Calculated properties

| compound | symmetry | functional | D(E) averaged from about 0.2 eV below to about 0.2 eV above EF [states/eV per atom] | GH [GPa] | VRH Young's modulus [GPa] | elastic stiffness coefficient c11 [GPa] | elastic stiffness coefficient c12 [GPa] | elastic stiffness coefficient c44 [GPa] |
|---|---|---|---|---|---|---|---|---|
| LiAg2 | Fd-3m | DFT (LDA) | 0.307 | 33.30 | 87.28 | 105.3 | 62.47 | 44.78 |